Simulation summary

compound & symmetry & system & functional & remark & result \\
\hline
trigonal Zr$_{2}$Pt$_{2}$Se$_{7}$Te & P3m1, No. 156 & uniaxially strained by +1.5% along [1$\bar{1}$00], zero transverse strain & r2SCAN+D3(BJ) & without LO-TO splitting & highest zone-center phonon frequency 259 cm⁻¹ \\
tetragonal ZrCuAl$_{2}$ & P4/mmm, No. 123 & - & hybrid DFT (HSE06) & - & density of states within about 0.2 eV of the Fermi level 0.292 states/eV per atom; mean Fermi velocity 6.964 10⁵ m/s \\